DFT results

compound	space group	theory	remark	ΔH_mix relative to WN (P-6m2) and WP (P-6m2) [meV per atom]
W3PN2	R32	RPA@r²SCAN	doubtful: the cell and its end members may not have kept one structure	267.7